DFT results

According to RPBE//r²SCAN+rVV10, the reaction O-VCl3* + H2O + H2O → O-VCl2(OH)* + HCl + H2O (co-reactant's ligand exchange; following O-H* + VCl4 → O-VCl3* + HCl; the grafted V is bonded to one O and one OH of the surface) on α-cristobalite SiO$_2$(101) terminated by 4.9 non-geminal single silanol groups per nm² (1.63 nm² supercell) (remark: not checked against measurements) has a coadsorption energy E$_{co}$-ads of both molecules before they react, negative if bound of -0.92 eV, an energy change on going from the separated reactants to the separated products of -0.05 eV, a reaction energy excluding product desorption (separated reactants to adsorbed products) of -0.15 eV and an overall ΔE for desorbing the two volatile by-products of 0.10 eV.